Calculated properties

r2SCAN run on Na2InGaSn4 intermetallic [I-42d] finished: density = 5.11 g/cm³, energy above competing phases = 7 meV/atom, cohesive energy = 2.76 eV/atom